Computed values

amorphous Ga2O3, Ga atom (neighbours O at 1.82, 1.83, 1.87 and 1.88 Å; nearest metal Ga at 2.90 Å; 4.58 Å from the defect) at an O vacancy holding one H (charge 0; as H on metal; the missing O was bonded to 4 Ga; nearest metals Ga at 1.6 Å, Ga at 2.0 Å, Ga at 2.2 Å, Ga at 2.2 Å and Ga at 3.3 Å); HSE06 on r²SCAN geometries (remark: not checked against measurements; a learned potential made the glass; it may ionize in a larger cell; this method's Ga and In couplings were 30 to 70% too small in two measured radicals; the isotropic part lacks core polarization; this form is never the stable one in HSE06); Fermi contact term of the ⁶⁹Ga nucleus: 88.0 MHz; ⁶⁹Ga principal HFCC (smallest in magnitude): 83.0 MHz; gallium-69 principal hyperfine parameter A of intermediate magnitude: 84.0 MHz; largest-magnitude principal component of the gallium-69 hyperfine interaction: 96.0 MHz
amorphous InGaZnO4, Ga atom (neighbours O at 1.91, 1.92, 2.04 and 2.08 Å; nearest metal In at 2.99 Å; 2.21 Å from the defect) with the most spin in its sphere at an O vacancy (charge +1; the missing O was bonded to 1 In and 2 Ga; nearest metals Ga at 2.2 Å, In at 2.3 Å, Ga at 2.9 Å, In at 2.9 Å and Zn at 3.6 Å); r2SCAN (remark: not checked against measurements; a learned potential made the glass; this method's Ga and In couplings were 30 to 70% too small in two measured radicals; the isotropic part lacks core polarization; this form is never the stable one in HSE06); Fermi contact term of the ⁶⁹Ga nucleus: 1231 MHz; ⁶⁹Ga principal HFCC (smallest in magnitude): 1184 MHz; gallium-69 principal hyperfine parameter A of intermediate magnitude: 1187 MHz; largest-magnitude principal component of the gallium-69 hyperfine interaction: 1323 MHz